Calculated properties

Y₆As₂PSe₃ (C2/m) | r²SCAN | per-atom electron population of the occupied Y(4d) states 2.0 | per-atom electron population of the occupied As(4s) states 1.5 | As 4s-band center vs. EF (occupied states) -11.49 eV | per-atom electron population of the occupied As(4p) states 4.0 | As 4p-band center vs. EF (occupied states) -3.33 eV | per-atom electron population of the occupied P(3p) states 4.0
NaPbO(AsO₄) (C2/c) | r²SCAN | per-atom electron population of the occupied Pb(6s) states 0.9 | occupied Pb 6s band centre relative to the VBM -6.83 eV | per-atom electron population of the occupied Pb(6p) states 0.9 | occupied Pb 6p band centre relative to the VBM -3.49 eV | per-atom electron population of the occupied As(4s) states 0.6 | occupied As 4s band centre relative to the VBM -8.13 eV
MoO₂ (R3m) | r2SCAN+U+rVV10 | per-atom electron population of the occupied Mo(4d) states 4.0 | occupied Mo 4d band centre relative to the VBM -4.94 eV | per-atom electron population of the occupied O(2p) states 4.7 | occupied O 2p band centre relative to the VBM -5.22 eV
orthorhombic LaCrO₃ | r2SCAN+U | per-atom electron population of the occupied La(5d) states 1.1 | occupied La 5d band centre relative to the VBM -3.56 eV | per-atom electron population of the occupied La(4f) states 0.2 | occupied La 4f band centre relative to the VBM -2.58 eV | per-atom electron population of the occupied Cr(3d) states 4.1 | occupied Cr 3d band centre relative to the VBM -2.30 eV
Cs₃RbCo₂Cl₈ (P3̄m1) | r2SCAN+U+rVV10 | per-atom electron population of the occupied Cs(5p) states 6.0 | occupied Cs 5p band centre relative to the VBM -6.71 eV | per-atom electron population of the occupied Rb(4p) states 6.0 | occupied Rb 4p band centre relative to the VBM -9.07 eV | per-atom electron population of the occupied Co(3d) states 7.2 | occupied Co 3d band centre relative to the VBM -2.63 eV
CaLa4Ru (P21/m) | r²SCAN | per-atom electron population of the occupied La(5d) states 2.3 | occupied La 5d band centre relative to the VBM -1.27 eV | per-atom electron population of the occupied La(4f) states 0.1 | occupied La 4f band centre relative to the VBM -1.43 eV | per-atom electron population of the occupied Ru(4d) states 7.3 | occupied Ru 4d band centre relative to the VBM -2.19 eV
Na₂CaNpBr₈ (P2/m) | r2SCAN+U | per-atom electron population of the occupied Np(6d) states 2.2 | per-atom electron population of the occupied Np(5f) states 3.8 | occupied Np 5f band centre relative to the VBM -1.50 eV | per-atom electron population of the occupied Br(4p) states 5.5 | occupied Br 4p band centre relative to the VBM -1.46 eV
CuPdSe3 (P21/m) | r²SCAN | per-atom electron population of the occupied Cu(3d) states 9.6 | Cu 3d-band center vs. EF (occupied states) -2.69 eV | per-atom electron population of the occupied Pd(4d) states 8.8 | Pd 4d-band center vs. EF (occupied states) -3.61 eV | per-atom electron population of the occupied Se(4p) states 4.4 | Se 4p-band center vs. EF (occupied states) -3.54 eV
K₂Cd₂PuTe₄ (C2/m) | r2SCAN+rVV10 | per-atom electron population of the occupied K(3p) states 6.0 | K 3p-band center vs. EF (occupied states) -15.91 eV | per-atom electron population of the occupied Cd(4d) states 10 | Cd 4d-band center vs. EF (occupied states) -10.32 eV | per-atom electron population of the occupied Pu(6d) states 1.9 | per-atom electron population of the occupied Pu(5f) states 5.8
Sc₄Te₄Se (C2/m) | r2SCAN+rVV10 | per-atom electron population of the occupied Se(4p) states 4.7 | Se 4p-band center vs. EF (occupied states) -5.24 eV
NpMn2Si2 (I4/mmm) | r²SCAN | per-atom electron population of the occupied Si(3p) states 3.1 | Si 3p-band center vs. EF (occupied states) -3.21 eV
Mg₂NiGa₂ (C2/m) | r²SCAN | per-atom electron population of the occupied Ni(3d) states 9.0 | Ni 3d-band center vs. EF (occupied states) -1.92 eV | per-atom electron population of the occupied Ga(4s) states 1.4 | Ga 4s-band center vs. EF (occupied states) -6.50 eV | per-atom electron population of the occupied Ga(4p) states 2.9 | Ga 4p-band center vs. EF (occupied states) -2.92 eV
Eu(OH)Cl (P6₃mc) | r²SCAN | per-atom electron population of the occupied Eu(5d) states 0.8 | occupied Eu 5d band centre relative to the VBM -6.16 eV | per-atom electron population of the occupied Eu(4f) states 7.0 | occupied Eu 4f band centre relative to the VBM -0.18 eV | per-atom electron population of the occupied O(2p) states 4.9 | occupied O 2p band centre relative to the VBM -6.37 eV
Y₃Ir₂Sn₄ (C2/m) | r²SCAN | per-atom electron population of the occupied Y(4d) states 2.1 | Y 4d-band center vs. EF (occupied states) -2.32 eV | per-atom electron population of the occupied Ir(5d) states 8.1 | Ir 5d-band center vs. EF (occupied states) -2.70 eV | per-atom electron population of the occupied Sn(5s) states 1.4 | Sn 5s-band center vs. EF (occupied states) -7.94 eV
MgMn₂V₄O₁₂ (C2) | r2SCAN+U | per-atom electron population of the occupied Mn(3d) states 5.1 | occupied Mn 3d band centre relative to the VBM -3.24 eV | per-atom electron population of the occupied V(3d) states 3.0 | occupied V 3d band centre relative to the VBM -4.87 eV | per-atom electron population of the occupied O(2p) states 4.9 | occupied O 2p band centre relative to the VBM -4.61 eV
Dy₂(SO₃)₂(SO₄)·2H₂O (C2/c) | r²SCAN | per-atom electron population of the occupied Dy(5d) states 1.2 | occupied Dy 5d band centre relative to the VBM -4.30 eV | per-atom electron population of the occupied H(1s) states 0.4 | occupied H 1s band centre relative to the VBM -7.18 eV | per-atom electron population of the occupied S(3p) states 1.8 | occupied S 3p band centre relative to the VBM -5.35 eV
YMg₂Ga₂ (I4/mmm) | r²SCAN | per-atom electron population of the occupied Y(4d) states 2.1 | Y 4d-band center vs. EF (occupied states) -1.98 eV | per-atom electron population of the occupied Ga(4s) states 1.3 | Ga 4s-band center vs. EF (occupied states) -6.74 eV | per-atom electron population of the occupied Ga(4p) states 3.1 | Ga 4p-band center vs. EF (occupied states) -2.35 eV
ZrTa₃Ru₄ (Pmmm) | r²SCAN | per-atom electron population of the occupied Zr(4d) states 3.0 | Zr 4d-band center vs. EF (occupied states) -3.29 eV | per-atom electron population of the occupied Ta(5d) states 3.7 | Ta 5d-band center vs. EF (occupied states) -3.63 eV | per-atom electron population of the occupied Ru(4d) states 7.3 | Ru 4d-band center vs. EF (occupied states) -3.51 eV
Hf₄CoCuP₂ (Pm) | r²SCAN | per-atom electron population of the occupied Hf(5d) states 3.2 | Hf 5d-band center vs. EF (occupied states) -2.42 eV | per-atom electron population of the occupied Co(3d) states 7.8 | Co 3d-band center vs. EF (occupied states) -2.03 eV | per-atom electron population of the occupied Cu(3d) states 9.6 | Cu 3d-band center vs. EF (occupied states) -4.01 eV
Cu3SnSe2S2 (C2) | r²SCAN | per-atom electron population of the occupied Cu(3d) states 9.7 | Cu 3d-band center vs. EF (occupied states) -2.15 eV | per-atom electron population of the occupied Sn(5s) states 1.3 | Sn 5s-band center vs. EF (occupied states) -8.37 eV | per-atom electron population of the occupied Sn(5p) states 2.0 | per-atom electron population of the occupied Se(4p) states 4.7
Sr₂Au₄Sn₃Sb (P4̄m2) | r²SCAN | per-atom electron population of the occupied Sb(5s) states 1.8 | Sb 5s-band center vs. EF (occupied states) -9.44 eV | per-atom electron population of the occupied Sb(5p) states 3.7 | Sb 5p-band center vs. EF (occupied states) -3.46 eV
La₅NiTe₂ (Pbam) | r2SCAN+rVV10 | per-atom electron population of the occupied Te(5s) states 1.6 | Te 5s-band center vs. EF (occupied states) -12.24 eV | per-atom electron population of the occupied Te(5p) states 4.3 | Te 5p-band center vs. EF (occupied states) -4.08 eV
NaInPaBr₆ (P3̄1c) | r2SCAN+rVV10 | per-atom electron population of the occupied In(5s) states 1.9 | occupied In 5s band centre relative to the VBM -3.20 eV | per-atom electron population of the occupied In(5p) states 0.8 | per-atom electron population of the occupied Pa(6d) states 2.2 | per-atom electron population of the occupied Pa(5f) states 1.8 | occupied Pa 5f band centre relative to the VBM -1.24 eV
Sr₅LaZn₆ (Cmmm) | r²SCAN | per-atom electron population of the occupied La(5d) states 3.2 | La 5d-band center vs. EF (occupied states) -1.47 eV | per-atom electron population of the occupied La(4f) states 0.2 | La 4f-band center vs. EF (occupied states) -0.69 eV | per-atom electron population of the occupied Zn(3d) states 10 | Zn 3d-band center vs. EF (occupied states) -7.19 eV